Computed values

With r²SCAN, we obtain for the neutral point defect Ag_Cu in SnCu4Ag (F-43m) (periodic cell with 24 atoms) a mean outward shift of the defect site's first shell of neighbours of 0.076 Å and a largest shift of a host atom of 0.088 Å.
With r²SCAN, we obtain for Ga substituting for Pt in Pt2Si (I4/mmm) (6.25% Ga) a density of states within about 0.4 eV of the Fermi level of 0.338 states/eV per atom.
With rev-vdW-DF2, we obtain for a sheet of WSSe (Pm) (1-layer slab) an electron affinity of 3.95 eV.
Calculations on Ge2Si2C (Cm) with GGA-PBEsol yield a formation energy of 0.27 eV per atom.
Calculations on the point defect Ag_Ru in Ir6RuCr (P4/mmm) (1 of 4 replaced) with r²SCAN (remark: doubtful) yield a net spin moment of the cell of 6.712 μB.
Calculations on the neutral point defect V_Si (4-fold site) in a sheet of Si2Te3 (supercell size: 30 atoms, chemical potential limit: Si-rich) with PET-OMat-S (machine-learned potential) yield a formation energy of 0.31 eV.
With HSE, we obtain for an Al3InSb4(0 1 0) slab (Cm) (8.9 Å thick film) a surface energy of 0.55 J/m².
Calculations on the point defect Ni_Au in Au2Mg2Ba (I4/mmm) (1 of 10 replaced) with OFR2 (remark: doubtful: it includes the strain energy of another functional's geometry) yield a substitution energy of 1.56 eV.
Calculations on the neutral point defect V_La in Cu2LuLaO2Se2 (P4mm) (relative to the pure elements, supercell of 32 atoms) with r2SCAN+D3(BJ)-ATM yield a formation energy of 8.99 eV.
Calculations on hilgardite-1A (Ca2H2B5O10Cl) (P1) with HSE yield a calculated widest gap near the Fermi level of 6.930 eV and a calculated gap between filled and empty levels of 6.930 eV.
With r²SCAN, we obtain for an IrTiGe(11-20) slab (P-6m2) (4.2 Å thick film) a surface energy of 1.91 J/m².
Calculations on the point defect In_Al (site 2 of 2) in D022 Al3Ta (1 of 27 replaced) with PET-MAD-S 1.6 (machine-learned potential) yield a substitution energy of 1.07 eV.
Calculations on Au4Ti3 (I4/mmm) with HSE yield a magnetic moment of 0.08 μB per atom.
With HSE03, we obtain for Hf2ZrW3N6 (P3) (remark: doubtful: it includes the strain energy of another functional's geometry) an energy of mixing from HfWN2 and ZrWN2 in the P-6 structure of 2.209 meV/atom.
With HSEsol, we obtain for a MnInF3(1 0 0) slab (Ama2) (8.1 Å thick film) (remark: not the ground state) a largest spin moment on one atom of 4.329 μB.
With HISS+SOC, we obtain for an In3Pt2Y2(1 0 0) slab (C2/m) (9.5 Å thick film) (remark: doubtful: it includes the strain energy of another functional's geometry) a surface energy of 1.25 J/m².